First-principles data

PBE gives AlGaSc2N4 in R3m (at 9 GPa) a lattice constant a of 3.048 Å, a lattice constant c of 29.63 Å, a density of 5.070 g/cm³, a mean distance to the nearest neighbour of 2.131 Å, a shortest distance from Al to its first shell of neighbours of 2.084 Å and a longest distance from Al to its first shell of neighbours of 2.085 Å.